CuTaO3 (R-3c) was studied in r2SCAN meta-GGA, where its incompressibility equals 236 GPa. Within r2SCAN meta-GGA, Eu2Hf7N11 (C2/m) is found to have a G of 125 GPa and a modulus of elasticity of 310 GPa. CaFe2Al3 (P6/mmm) (elements: metals) was studied in r2SCAN meta-GGA, where its formation energy E_f of the most favorable swap defect between two different elements equals 0.97 eV. Within r2SCAN meta-GGA, YCuP2S6 (P2_1) is found to have a computed VBM–CBM gap of 2.41 eV.